Computed values

Formula & Symmetry & Case & Functional & Result \\
\hline
wurtzite BeO & - & Ni_Be & r²SCAN & r_min(Ni–O), charge state q = -1 1.93 Å; distance of the Ni atom from the lattice site, charge -1 0.03 Å; r_min(Ni–O), charge state q = -2 1.85 Å; distance of the Ni atom from the lattice site, charge -2 0.42 Å \\
ordered PbZr0.5Ti0.5O3 & R3m & Ni_i & HSE06 & r_min(Ni–O), charge state q = +4 1.85 Å; r_min(Ni–O), charge state q = +3 1.86 Å; r_min(Ni–O), charge state q = +2 1.99 Å; r_min(Ni–O), charge state q = +1 2.05 Å; r_min(Ni–O), charge state q = 0 1.90 Å \\